compound	symmetry	case	theory	remark	average Fermi velocity [×10⁵ m/s]
WCoP	Pnma	r2SCAN structure, axes b < a < c	r2SCAN with spin–orbit coupling	-	2.74
Ca2InN	Cmcm	r2SCAN structure, axes a < c < b	r2SCAN with spin–orbit coupling	-	5.11
TlTe (thallium monotelluride)	I4/mcm	r2SCAN structure	DFT-PBEsol	without dispersion, so weakly bound layers or chains may lie too far apart	4.99
tetragonal LaPt2Ge2	-	r2SCAN structure	LAK	-	5.90
cubic perovskite CsHgCl3	-	r2SCAN structure	r2SCAN with spin–orbit coupling	without dispersion, so weakly bound layers or chains may lie too far apart; its Fermi surface is small, so slight doping could change this greatly; it has a gap, or nearly one, in some functional, so may be no metal	3.85
SrAg5	P6/mmm	r2SCAN structure	LAK	-	10.2
Na2CdSn	P6_3/mmc	r2SCAN structure	DFT-PBEsol	its Fermi surface is small, so slight doping could change this greatly	4.31
φ-AgIn2	I4/mcm	r2SCAN structure	DFT-r2SCAN	-	13.1
LaAuAl	Pnma	r2SCAN structure, axes b < c < a	DFT-PBEsol	-	3.37
BaGa4	I4/mmm	r2SCAN structure	DFT-r2SCAN	-	9.09
KHg	P-1	r2SCAN structure, axes a < b < c	r2SCAN with spin–orbit coupling	-	4.85
monoclinic TaS3	P21/m	r2SCAN structure, axes b < a < c	DFT-HSE06	without dispersion, so weakly bound layers or chains may lie too far apart	6.75
Na2Au	I4/mcm	r2SCAN structure	DFT-HSE06	-	12.0
B2 HfRu	Pm-3m	r2SCAN structure	DFT-r2SCAN	-	8.28
TiCuGe	Pnma	r2SCAN structure, axes b < a < c	DFT-HSE06	-	3.54
Ta3S2	Aem2	r2SCAN structure, axes c < a < b	r2SCAN with spin–orbit coupling	its Fermi surface is small, so slight doping could change this greatly	1.99
TaFeP	Pnma	r2SCAN structure, axes b < a < c	DFT-HSE06	-	3.66
NbIr	Pmma	r2SCAN structure, axes b < c < a	DFT-r2SCAN	-	5.37
tetragonal Pt3Al	P4/mbm	r2SCAN structure	r2SCAN with spin–orbit coupling	-	3.70
LaCuPb	P63/mmc	r2SCAN structure	DFT-r2SCAN	-	5.32
ZrIrSi	Pnma	r2SCAN structure, axes b < a < c	DFT-HSE06	-	3.65
SrAu2	Imma	r2SCAN structure, axes a < b < c	DFT-PBEsol	-	8.47
skutterudite rhodium triphosphide	-	r2SCAN structure	r2SCAN with spin–orbit coupling	its Fermi surface is small, so slight doping could change this greatly	3.94
Pt5TlP	P4/mmm	r2SCAN structure	DFT-PBEsol	-	6.35
BaNi12B6	R-3m	r2SCAN structure	LAK	-	2.82
CaCu4Al8	I4/mmm	r2SCAN structure	DFT-HSE06	-	9.13
ZrCo3B2	R-3m	r2SCAN structure	DFT-HSE06	-	5.21
rock-salt YSe	Fm-3m	r2SCAN structure	DFT-r2SCAN	the lattice has imaginary phonons at 295 K in one or more functionals	9.14
Pt2Al	Pnma	r2SCAN structure, axes b < a < c	DFT-HSE06	-	6.50
CaBe2Ge2-type YIr2Si2	-	r2SCAN structure	DFT-r2SCAN	-	5.37
La6Ge3I5	C2/m	r2SCAN structure, axes b < c < a	DFT-PBEsol	without dispersion, so weakly bound layers or chains may lie too far apart	4.15
δ-yttrium dihydride	Fm-3m	r2SCAN structure	DFT-PBEsol	-	6.42